Formula; Space group; Case; Theory; Result
Ga₄NP₂As; I4̄2m; -; hybrid DFT (HSE06); mean atomic volume 18.2 Å^3/atom
Ta3ZrW2; P4/mmm; +3% uniaxial strain along [001]; DFT (r2SCAN); "a 3.228 Å; unit-cell parameter c 10.49 Å; ρ_calc 15.22 g/cm3; average nearest-neighbor distance 2.817 Å; minimum first-shell distance around Ta 2.754 Å; distance from Ta to its farthest first-shell neighbor 3.228 Å"